{"compound": "La2Au6Zn", "space_group": "P-3m1", "method": "HSE", "formation energy per atom [eV atom⁻¹]": -0.62}
{"compound": "monoclinic Ni6Pt2Fe6CoMn", "space_group": "Cm", "method": "HISS", "mean density of states in a window of roughly ±0.4 eV centred on E_F [states/eV per atom]": 0.222, "spin polarisation near the Fermi level [%]": -22.92, "maximum site-projected spin moment [μB]": 4.028}
{"compound": "K2NiF4-type ZrBa2O4", "system": "shear strain of +3% between the [001] and [100] directions", "method": "SevenNet-l3i5 (machine-learned potential)", "E(ε) − E(0) [meV atom⁻¹]": 2.345, "shearing stress [GPa]": 1.421}
{"compound": "trigonal Ti2WS2Te4", "space_group": "P3m1", "method": "rev-vdW-DF2", "mean density of states in a window of roughly ±0.2 eV centred on E_F [states/eV per atom]": 0.766}
{"compound": "tetragonal CoNi4La2Si3", "space_group": "P-4m2", "method": "r²SCAN", "magnetization M [μ_B/atom]": 0.23}
{"compound": "orthorhombic Pd2Fe3Rh2Ir", "space_group": "Fmmm", "method": "r²SCAN", "magnetization M [μ_B/atom]": 1.42}
{"compound": "hexagonal Al3Mn2RhHf3", "space_group": "P-62m", "method": "r²SCAN", "ρ [g/cc]": 9.093, "mean nearest-neighbour distance [Å]": 2.637, "a [Å]": 6.956, "lattice parameter c [Å]": 3.614, "mean bond length between the Mn site and its 9 nearest neighbours [Å]": 2.730}
{"compound": "trigonal Au3PdNaC6N6", "space_group": "P312", "method": "r²SCAN", "calculated band-gap energy [eV]": 0.00}
{"compound": "rhombohedral Hf2Zr2C3N", "space_group": "R-3m", "system": "in the unit cell of Zr2Ti2C3N", "method": "r²SCAN", "mean density of states in a window of roughly ±0.2 eV centred on E_F [states/eV per atom]": 0.136}
{"compound": "LaLuAsBi", "space_group": "R3m", "system": "+3% biaxial strain in the (0001) plane", "method": "GGA-PBEsol", "volume per atom [Å^3/atom]": 29.1}
{"compound": "orthorhombic Ga2SiO5", "space_group": "Pnma", "method": "MACE-MPA-0 (machine-learned potential)", "wavenumber of the lowest-lying optical phonon at the Brillouin zone centre (negative if imaginary) [cm-1]": 84.68}
{"compound": "rhombohedral Ga4B3As7", "space_group": "R3m", "method": "r²SCAN", "effective mass of electrons [mₑ]": 0.13}
{"compound": "CsClF6", "space_group": "R-3m", "method": "AM05", "remark": "without LO-TO splitting", "highest phonon wavenumber at q = 0 (without LO–TO splitting) [cm-1]": 619}
{"compound": "triclinic C12H10As2Te2", "space_group": "P1", "method": "HSE06+D3", "calculated band-gap energy [eV]": 1.67}
{"compound": "CsNbCl6", "space_group": "F-43m", "method": "GGA-PBEsol", "Voigt–Reuss–Hill shear modulus [GPa]": 2.07, "Young's modulus (Voigt–Reuss–Hill average) [GPa]": 5.55, "C11 [GPa]": 7.46, "C12 [GPa]": 4.82, "C44 [GPa]": 2.81}
{"compound": "Cu2Co3In3", "space_group": "P-62m", "method": "optPBE-vdW", "magnetization M [μ_B/atom]": 0.43}
{"compound": "tetragonal Bi2Sc2TeSe", "space_group": "P4mm", "system": "ε_biax = -1% in the (100) plane", "method": "PET-OMAD-S (machine-learned potential)", "E(ε) − E(0) [meV atom⁻¹]": 1.486, "mean in-plane normal stress in the tension-positive convention [GPa]": -0.930}
{"compound": "tetragonal AlKSe2", "space_group": "I4/mcm", "system": "ε_biax = -1.2% in the (001) plane", "method": "revTPSS", "calculated band-gap energy [eV]": 3.19}
{"compound": "cubic Ga4Mn4WCr3Mo4", "space_group": "P-43m", "method": "TM", "remark": "doubtful: it includes the strain energy of another functional's geometry", "formation energy per atom [eV atom⁻¹]": 0.00}
{"compound": "orthorhombic FeScC2", "space_group": "Amm2", "system": "ε_biax = -0.8% in the (001) plane", "method": "MACE-MPA-0 (machine-learned potential)", "E(ε) − E(0) [meV atom⁻¹]": 1.352, "mean in-plane normal stress in the tension-positive convention [GPa]": -2.583}
{"compound": "monoclinic VPbO3", "space_group": "P21/m", "system": "antiferromagnetic order between adjacent (010) planes", "method": "HSE", "magnetization M [μ_B/atom]": 0.00}
{"compound": "tetragonal Ag4Sr", "space_group": "I4/mmm", "method": "GGA-PBEsol", "remark": "without LO-TO splitting", "highest phonon wavenumber at q = 0 (without LO–TO splitting) [cm-1]": 179}
{"compound": "monoclinic Pd8SbP2", "space_group": "C2/m", "system": "ε_biax = +1.5% in the (100) plane", "method": "BEEF-vdW", "calculated band-gap energy [eV]": 0.00}
{"compound": "XA-type CoFe2Si", "system": "ε_biax = +3% in the (001) plane", "method": "GGA-PBEsol", "mean density of states in a window of roughly ±0.2 eV centred on E_F [states/eV per atom]": 0.416, "average Fermi velocity [10⁵ m/s]": 3.939, "spin polarisation near the Fermi level [%]": 22.54, "maximum site-projected spin moment [μB]": 2.598, "magnetocrystalline anisotropy energy (MAE, easy axis positive) [meV atom⁻¹]": -0.016, "E_MCA/V (easy axis positive) [MJ/m³]": -0.230}